DFT results

PbV$_2$O$_7$ (space group R-3, no. 148)
functional: r2SCAN+rVV10
net moment: 0.00 μB/atom